DFT results

r2SCAN predicts that As1 Pd1 Sc1 (P-62m) has a mean atomic volume of 17 Å³/atom.
r2SCAN+U predicts that O6 Tc2 Ti1 (P-31m) has a mean atomic volume of 10 Å³/atom.